With LDA, we obtain for GaBAl6P8 [P1, no. 1] an excess enthalpy over a mechanical mixture of Cc GaAl3P4 and Cc BAl3P4 of 4.845 meV/atom and a directionally averaged hole effective mass (harmonic mean) of 0.332 m_0.